Computed values

According to r2SCAN, orthorhombic TiTaP (#62) has a closest Ta–P contact distance of 2.49 Å and a closest Ti–P contact distance of 2.58 Å. At the r2SCAN level, ScPdSn4 (I4/mcm) shows a C_abs/V of a small sphere in water (400–700 nm) of 14 μm²/μm³ and a C_abs/V of a small sphere in water (700–1350 nm) of 3.9 μm²/μm³. According to r2SCAN, rhombohedral FrBiO3 (#148) has an electron DOS effective mass of 0.46 m_0, an effective density of states in the conduction band at 300 K of 7.9e+18 per cm³, an energy separation between the two lowest conduction bands of 2.11 eV, a hole effective mass m_p* of 12 m_0, a m_dh* of 24 m_0 and a VB effective density of states at 300 K of 3e+21 per cm³. At the r2SCAN level, Cs2Na2ThO4 (C2/m) shows a 5p orbital population per Cs atom (occupied states) of 5.9, a band center ε_5p − E_VBM of occupied Cs states of -8.10 eV, a 6d orbital population per Th atom (occupied states) of 1.5, a band center ε_6d − E_VBM of occupied Th states of -1.80 eV, a 5f orbital population per Th atom (occupied states) of 0.7 and a band center ε_5f − E_VBM of occupied Th states of -0.79 eV. According to r2SCAN, orthorhombic Zr3CoB7 (#63) has an ε_2^inter(0.5 eV) of 61, an ε_2^inter(0.75 eV) of 42, an ε_2^inter(1 eV) of 29, an ε_2^inter(1.25 eV) of 24, an ε_2^inter(1.5 eV) of 20 and an ε_2^inter(2 eV) of 19. At the r2SCAN shifted to the HSE06 gap level, orthorhombic Cu3TaTe2S2 (#35) shows a calculated offset of the absorption onset above the band gap of 0.67 eV, a photon energy hν at the 10 per micron onset of direct absorption of 2.85 eV, a coefficient of direct absorption for 589 nm light of 0.00 per μm and a theoretical maximum power conversion efficiency of a 0.5 μm thick solar cell from direct absorption of 7.8 %. According to r2SCAN, monoclinic Na2Cr3NbSe8 (#10) has an energy separation to the next valence band of the same spin of 0.00 eV. According to r2SCAN, orthorhombic YRh2B2 (#70) has a bulk modulus B_0 of 185 GPa. According to r2SCAN, triclinic K2Cd(SeO4)2·2H2O (#2) has an average QTAIM atomic volume of K of 19.6 Å^3, an average QTAIM atomic volume of Cd of 14.6 Å^3, an average QTAIM atomic volume of H of 1.7 Å^3, an average QTAIM atomic volume of Se of 8.5 Å^3 and an average QTAIM atomic volume of O of 17.1 Å^3. At the r2SCAN level, hexagonal NaNbSeS (#186) shows an enthalpy of formation of -1.31 eV per atom. According to r2SCAN, orthorhombic Ru3CuGa4 (#47) has a C11 of 308 GPa, a C12 of 161 GPa, a C13 of 116 GPa, a C22 of 328 GPa, a C23 of 143 GPa and a C33 of 259 GPa. At the r2SCAN level, monoclinic Ba2Si3O8 (dibarium trisilicate) (#14) shows a pressure coefficient of the band gap dE_g/dP of 57.6 meV/GPa, a calculated ∂E_g/∂(ln V) of -3.65 eV, a calculated logarithmic volume derivative of the minimum direct bandgap of -3.65 eV and an incompressibility K of 63.3 GPa. According to r2SCAN, orthorhombic Hf2TiB2 (#71) has a Re ε_r at 633 nm wavelength of 6.1 and an ε″(633 nm) of 19. According to r2SCAN, tetragonal Zr2FeIr3Si4 (#115) has a mean Bader charge on zirconium atoms of 1.77 e, a mean Bader charge on iron atoms of -0.04 e, a mean Bader charge on iridium atoms of -2.69 e and a mean Bader charge on silicon atoms of 1.14 e. According to r2SCAN, tetragonal V3RhAu (#107) has a net spin moment of 0.00 μ_B/atom. According to r2SCAN, trigonal LaHfNbO6 (#163) has an average QTAIM atomic volume of La of 19.4 Å^3, an average QTAIM atomic volume of Hf of 10.0 Å^3, an average QTAIM atomic volume of Nb of 8.9 Å^3 and an average QTAIM atomic volume of O of 15.1 Å^3.